Calculated properties

Q: What does r2SCAN meta-GGA give for the relaxed (2 3 1) fault (1/2[1 1̄ 1] APB → R ≈ [0.65 -0.62 0.57]) in the CsCl-type phase of OsAl (remark: not checked against measurements; it slid to another displacement vector as it relaxed)?
A: The antiphase boundary energy γ_APB is 0.501 J/m².